Compound  Space group  Functional  Result
Ca2GaAl  Cmcm  WC  calculated electronic band gap 0.0 eV
trigonal C₄SiTaTi₂  P3m1  PBEsol  wavenumber of the lowest-lying optical phonon at the Brillouin zone centre (negative if imaginary) 74.86 cm⁻¹